{"formula": "tetragonal Bi3Pd12Zn", "sg": "P4/mmm", "xc": "r²SCAN", "states at the Fermi level [per eV per atom]": 0.25}